DFT results

## RuGaCl6 in R-3, #148
DFT (PBEsol) results
elastic stiffness constant C13: 32.02 GPa
elastic stiffness constant C33: 91.71 GPa
elastic stiffness constant C44: 36.04 GPa
maximum site-projected spin moment: 0.617 μB
νH: 0.227
longitudinal wave velocity of the polycrystalline aggregate: 4.524 km/s

## Ta4AlSn in I422, #97
DFT-LDA results
E_f: 0.06 eV/atom

## C6H15Cl3CuN2O in Pna21, #33, at 1 GPa
r²SCAN+D3(BJ) results
maximum site-projected spin moment: 0.631 μB

## Hf2Nb3MoN6 in Amm2, #38
SevenNet-0 (machine-learned potential) results
remark: without LO-TO splitting
maximum zone-center phonon frequency (no LO-TO splitting): 566 cm-1

## InPtAu6 in I4/mmm
r2SCAN meta-GGA results
crystal density: 17.58 g/cc
average distance from each atom to its closest neighbor: 2.871 Å
cell parameter a: 4.058 Å
c: 17.11 Å
avg. NN distance at the In site (12 neighbors): 2.915 Å

## CSe2 in Pbcn, #60
r²SCAN+D3(BJ) results
total energy with respect to the P42/mnm structure: -10.09 meV/atom

## Cs2Ag2HfS4 in C222, #21, on the lattice of Cs2Na2HfS4
GW (G0W0 from HSE06) results
computed lowest direct band-gap energy E_dir: 3.977 eV

## LaZnAl2Ga in I4mm, #107
optB86b-vdW results
electronic DOS in a window of about ±0.2 eV centered on the Fermi energy: 0.325 states/eV per atom

## ReNiSn in F-43m, #216
MS-PBEl results
E_f: 0.54 eV/atom

## Mn2Au5Si in Pbam, #55
HISS results
total magnetic moment per atom: 1.19 μB/atom

## CdMoF6 in R-3, #148
HSE06 hybrid DFT results
computed Eg: 2.28 eV

## Fe2Pt3Co7 in C2/m
EAM (force field) results
V/N: 11.9 Å^3/atom

## InGa4P2As3 in Imm2, -1.5% biaxial strain in the (001) plane
DFT (PBEsol) results
hole conductivity effective mass (directional harmonic mean): 0.110 m_e
ΔE vs. the undeformed cell: 3.891 meV/atom
mean biaxial stress (tension positive): -1.794 GPa

## MgBe3S3Se in Pmm2, #25
DFT (PBEsol) results
remark: without LO-TO splitting
maximum zone-center phonon frequency (no LO-TO splitting): 617 cm-1

## CuCdHgGaSe4 in I-4, #82
WC results
remark: doubtful: it includes the strain energy of another functional's geometry
E_f: -0.41 eV/atom

## CsAlSe2 in C2/c, #15
DFT (PBEsol) results
V/N: 33.3 Å^3/atom